DFT results

We ran GFN1-xTB (tight binding) on Si [C2/m] (+3.6% uniaxial strain along [100]) (remark: doubtful) and found that its effective mass of electrons is 0.40 m₀. In the lab, unstrained Si (phase not stated) shows an electron mass of 0.19 m_e (smallest effective mass).

We ran DFT-PBEsol on InGaN2 [Cm, No. 8] and found that its effective mass of electrons is 0.06 m₀.

When Ga2SeS [P3m1] (at 4.5 GPa) is calculated with rev-vdW-DF2, the effective mass of electrons is 0.34 m₀.

We ran DFT-PBEsol on rhombohedral BTO (uniaxial strain ∥ [0001]: -0.8%) (remark: doubtful) and found that its effective mass of electrons is 0.96 m₀. As measured, unstrained BaTiO3 (P4mm) has an electron mass of 6.5 m_e.

We ran PBE+D3(BJ) on W4Se7Te [Cm, No. 8] ((100) biaxial strain, ε∥ = +2.4%, ε⊥ = 0) and found that its effective mass of electrons is 0.46 m₀.

We ran DFT (r2SCAN) on orthorhombic calcium titanate and found that its effective mass of electrons is 0.77 m₀.

We ran DFT-PBEsol on ZrSn3C4 [P-43m, No. 215] (uniaxial strain ∥ [001]: +1%) and found that its effective mass of electrons is 0.39 m₀.

We ran TPSS on GeSi3O8 [Cmmm] (+1.6% biaxial strain in the (001) plane) and found that its effective mass of electrons is 0.39 m₀.

We ran DFT (LDA) on InGaAl2N4 [P-42m] and found that its effective mass of electrons is 0.22 m₀.

When Ca2TiSnO6 [P4mm, No. 99] is calculated with DFT-PBEsol (remark: doubtful), the effective mass of electrons is 0.68 m₀.

When TiGe3O8 [C2/m, No. 12] ((010) biaxial strain, ε∥ = +2%, ε⊥ = 0) is calculated with DFT-PBEsol, the effective mass of electrons is 1.12 m₀.

We ran optB88-vdW on Hf2S3Se [P3m1, No. 156] and found that its effective mass of electrons is 0.54 m₀.

When CsInO2 [P63/mmc] (at 16 GPa) is calculated with DFT (LDA), the effective mass of electrons is 0.33 m₀.

When Ge2ScSbTe5 [Cm] is calculated with DFT-PBEsol (remark: doubtful: the gap is so narrow that the bands may be inverted), the effective mass of electrons is 0.12 m₀.

We ran vdW-DF on tantala [Pmmn, No. 59] (biaxial ε∥ = +1.5%, (001) plane) and found that its effective mass of electrons is 0.43 m₀.

We ran GLLB-SC on a sheet of CdI2 (+1% biaxial strain in its plane) and found that its effective mass of electrons is 0.50 m₀.

We ran DFT (LDA) on Sc2GaAlO6 [P-6m2] (at 12 GPa) and found that its effective mass of electrons is 0.62 m₀.

When NaLiB2O4 [I-4, No. 82] (at p = 1.5 GPa) is calculated with DFT-PBE, the effective mass of electrons is 0.65 m₀.

We ran DFT (LDA) on CdZnSn2O6 [R3, No. 146] and found that its effective mass of electrons is 0.15 m₀.

We ran DFT-PBE on Mg2GeTiO6 [Cc] and found that its effective mass of electrons is 0.52 m₀.

When CdZn4SSe4 [Imm2, No. 44] is calculated with DFT-PBE, the effective mass of electrons is 0.10 m₀.

We ran DFT-PBEsol on LiBaLaTeO6 [F-43m, No. 216] (at p = 8 GPa) and found that its effective mass of electrons is 1.12 m₀.

We ran LAK on α-PbO2-type titanium dioxide (uniaxial strain ∥ [001]: -0.8%) (remark: doubtful) and found that its effective mass of electrons is 1.59 m₀. Experimentally, unstrained TiO2 (anatase, I41/amd) has an electron mass of 1 m_e (smallest effective mass, slightly oxygen-deficient).

When InGaAlP3 [Imm2] (+2% biaxial strain in the (001) plane) is calculated with revPBE, the effective mass of electrons is 0.11 m₀.

When Ba3Si2 [P43212, No. 96] is calculated with DFT-PBEsol (remark: doubtful), the effective mass of electrons is 0.92 m₀.

We ran DFT-PBEsol on Ba2ScNbO6 [Pmm2, No. 25] ((010) biaxial strain, ε∥ = +2.4%, ε⊥ = 0) (remark: doubtful) and found that its effective mass of electrons is 1.17 m₀.

When cubic perovskite yttrium orthoaluminate is calculated with rSCAN, the effective mass of electrons is 0.48 m₀.

We ran mBJ on sodium chromite [C2/m, No. 12] (biaxial ε∥ = +3%, (001) plane) (remark: doubtful) and found that its effective mass of electrons is 1.87 m₀.

When an atomically thin sheet of InGaSSe is calculated with DFT-PBE, the effective mass of electrons is 0.20 m₀.

We ran r2SCAN+D3(BJ) on gallium(II) sulfide [R3m, No. 160] (uniaxial strain ∥ [0001]: +3.6%) and found that its effective mass of electrons is 0.48 m₀.

When AgGaSSe [Pc, No. 7] (P1 site ordering, fraction of unlike pairs = 50%) is calculated with DFT-PBE, the effective mass of electrons is 0.08 m₀.

When wurtzite-derived zinc silicon nitride (at p = 20 GPa) is calculated with DFT-PBEsol, the effective mass of electrons is 0.38 m₀.